DFT results

- Na2HCl (R-3m): revTPSS (remark: doubtful; without LO-TO splitting) ω<sub>max</sub>(Γ) 390 cm⁻¹
- CdNSbSi (P3m1, trigonal), +1.5% [1-100] uniaxial strain: PW91 (remark: without LO-TO splitting) ω<sub>max</sub>(Γ) 827 cm⁻¹
- MoO<sub>12</sub>Te<sub>3</sub> (R-3, rhombohedral): PET-OMAD-S (machine-learned potential) (remark: without LO-TO splitting) ω<sub>max</sub>(Γ) 885 cm⁻¹
- Fe<sub>2</sub>O<sub>3</sub>S<sub>3</sub>Y<sub>2</sub> (P-4m2, tetragonal): CHGNet 0.3.0 (machine-learned potential) (remark: without LO-TO splitting) ω<sub>max</sub>(Γ) 608 cm⁻¹
- ZrSi5N8 (Pm): SevenNet-0 (machine-learned potential) (remark: without LO-TO splitting) ω<sub>max</sub>(Γ) 1064 cm⁻¹
- Al<sub>4</sub>AsP<sub>3</sub> (Pmm2, orthorhombic): r2SCAN (remark: without LO-TO splitting) ω<sub>max</sub>(Γ) 441 cm⁻¹
- GaIn<sub>3</sub>P<sub>4</sub> (P-43m, cubic), cell parameters taken from In<sub>3</sub>GaAs<sub>4</sub>: PBE (remark: doubtful; without LO-TO splitting) ω<sub>max</sub>(Γ) 272 cm⁻¹
- FHY (F-43m, cubic), at 12 GPa: r2SCAN (remark: without LO-TO splitting) ω<sub>max</sub>(Γ) 1085 cm⁻¹
- Si<sub>3</sub>Sn (R-3m, rhombohedral): PET-OMAD-S (machine-learned potential) (remark: without LO-TO splitting) ω<sub>max</sub>(Γ) 505 cm⁻¹
- HfAl (P4/mmm): r2SCAN (remark: without LO-TO splitting) ω<sub>max</sub>(Γ) 279 cm⁻¹
- Cd<sub>2</sub>SSe (P3m1, trigonal): LDA (remark: without LO-TO splitting) ω<sub>max</sub>(Γ) 273 cm⁻¹
- I<sub>6</sub>KRbSn<sub>2</sub> (P4/mmm, tetragonal): PBE+D3(BJ) (remark: without LO-TO splitting) ω<sub>max</sub>(Γ) 121 cm⁻¹